DFT results

harmonic transition-state theory on r2SCAN+rVV10//rev-vdW-DF2 predicts that the reaction NH3* + Cl* → NH2* + HCl* on Mo(110) precovered with 5.3 Cl per nm² (1.12 nm² cell) (remark: the same calculation in rev-vdW-DF2 missed its lab check on clean surfaces' barriers; an adsorbed state may be short-lived) has a log10 of the backward rate constant in site⁻¹ s⁻¹ at 300 °C and unit coverages of 10.6.
harmonic transition-state theory on rev-vdW-DF2 predicts that the reaction Ti(cyclo[CCHCHCHCH])* → Ti* + cyclo[CCHCHCHCH]* on Si-terminated C54-TiSi2(111) precovered with 2.2 Ti(Cp) per nm² (1.82 nm² cell) (remark: this method missed its lab check on clean surfaces' barriers; the program warned about an electronic state; only an estimate, as no saddle converged) has a log10 of the backward rate constant in site⁻¹ s⁻¹ at 300 °C and unit coverages of 9.8.
harmonic transition-state theory on rev-vdW-DF2 predicts that the step NH3* + O* → NH2* + OH* on Ru(0001) with a preadsorbed O coverage of 7.9 nm⁻² (surface cell area 1.02 nm²) (remark: this method missed its lab check on clean surfaces' barriers; no saddle was found on the path) has a log10 of the backward rate constant in site⁻¹ s⁻¹ at 300 °C and unit coverages of 10.5.
harmonic transition-state theory on rev-vdW-DF2 predicts that splitting of chemisorbed SiFCH3 into adsorbed SiCH3 and a fluorine adatom on Si-terminated MoSi2(112) with the tetragonal structure (remark: this method missed its lab check on barriers; the surface itself rearranges; a lower minimum than the products' lies just after the saddle) has a log10 of the backward rate constant in site⁻¹ s⁻¹ at 300 °C and unit coverages of 3.8.